Formula  Symmetry  Theory  Volume [Å³ per atom]
tetragonal PNbS4  I-4  r2SCAN+D3(BJ)  24
hexagonal Ta2VN3  P-6m2  PBE  10